First-principles data

When orthorhombic Pt3PdNi2Si6 in Pmm2 is calculated with DFT-r2SCAN, the lattice constant a is 3.320 Å, the lattice constant b is 10.03 Å, the lattice constant c is 4.867 Å, the density is 10.02 g/cm³, the mean distance to the nearest neighbour is 2.383 Å and the mean distance from Ni to its 10 nearest neighbours is 2.602 Å. When the monoclinic Fe2Pd8Al (100) surface in C2/m (19.8 Å slab) is calculated with DFT-HSE06, the net magnetic moment is 0.8 μB per atom. When a Pt atom occupying a Pd lattice site (PtPd) (site 2 of 2) in tetragonal CoPd3 in I4/mmm (1 out of 24) is calculated with DFT-r2SCAN, the largest spin moment on one atom is 2.339 μB. When Ge substituting for Ga in Y2Cu4GaAl3 in P-4m2 (1 in 4) is calculated with DFT (LDA) (remark: doubtful: it includes the strain energy of another functional's geometry), the substitution energy is -0.1 eV. We ran DFT-HSE06 on the cubic MgHfPtZn (110) surface in F-43m (9.1 Å slab) and found that its theoretical band gap is 0.0 eV. We ran DFT-r2SCAN on a neutral Mn-on-Sn antisite in Zr6MnSn2 in P-62m (27-atom cell) and found that its mean outward shift of the defect site's first shell of neighbours is -0.052 Å and its largest shift of a host atom is 0.119 Å. We ran DFT-r2SCAN on the (001) surface of Hf4S in P2/c (5.7 Å film) and found that its work function is 3.4 eV. When monoclinic Cu4MoSO10 in Cm is calculated with DFT-r2SCAN, the density is 4.446 g/cm³, the mean distance to the nearest neighbour is 1.727 Å, the lattice constant a is 9.373 Å, the lattice constant b is 6.424 Å, the lattice constant c is 7.903 Å and the β of the conventional cell is 121.7 °. When orthorhombic YCuSnS3 in Ama2 is calculated with DFT-PBEsol (remark: doubtful), the mean electron effective mass is 0.83 electron masses. When the (100) surface of CrFe2Rh in I4/mmm (3.6 Å film) is calculated with DFT-HSE06, the theoretical band gap is 0.0 eV. We ran rev-vdW-DF2 on the monoclinic SrAgTaS4 (100) surface in P2_1/m (11.8 Å slab) and found that its electron affinity is 4.2 eV. We ran DFT-r2SCAN on a substitutional Al dopant (AlRh) in fcc rhodium metal (1 out of 27) and found that its substitution energy is -1.9 eV. We ran DFT-HSE06 on tetragonal CaYRh2 in P4/mmm and found that its theoretical band gap is 0.0 eV. When the monoclinic Ag2Cr2SiS6 (010) surface in C2/m (15.4 Å slab) is calculated with DFT-r2SCAN (remark: not the ground state), the largest spin moment on one atom is 2.866 μB. We ran MS-PBEl on La3AlO in Cmcm and found that its density of states within about 0.2 eV of the Fermi level is 0.846 states/eV per atom. We ran PET-MAD-S 1.6 (machine-learned potential) on a Si atom occupying a Sb lattice site (SiSb) in hexagonal LaAgSb in P6_3/mmc (1 out of 12) and found that its substitution energy is 0.8 eV. We ran DFT-HSE06 on the tetragonal CsKPdH4 (100) surface in I-4m2 (9.1 Å slab) and found that its distance between the film's outermost nuclei is 7.909 Å and its shortest distance between two atoms is 1.630 Å. When trigonal CsYMnBr6 in P312 is calculated with DFT-PBEsol (remark: doubtful), the mean electron effective mass is 4.46 electron masses. We ran PET-OMat-S (machine-learned potential) on a neutral Ni vacancy (site 8 of 8) in Ni31Si12 in P321 (43-atom cell, Si-rich) and found that its formation energy is 0.4 eV. When a Li atom occupying a Mg lattice site (LiMg) (next to 2 Ir, 5 La, 4 Mg and 1 Rh) in orthorhombic Mg4La2IrRh in Amm2 (1 out of 12) is calculated with DFT-PBEsol, the substitution energy is 0.4 eV. We ran DFT-PBEsol on hexagonal Lu3NiGa2Ge3 in P-62m and found that its formation energy is -0.6 eV per atom. We ran r²SCAN+SOC on the tetragonal CaPt3Si (100) surface in I4mm (4.0 Å slab) (remark: doubtful: it includes the strain energy of another functional's geometry) and found that its surface energy is 1.4 J/m². We ran DFT-HSE06 on double perovskite Ca2NiWO6 and found that its formation energy is -2.5 eV per atom. When the tetragonal HfZr2Cu (110) surface in P4/mmm (8.9 Å slab) is calculated with optB88-vdW, the density of states within about 0.2 eV of the Fermi level is 1.316 states/eV per atom.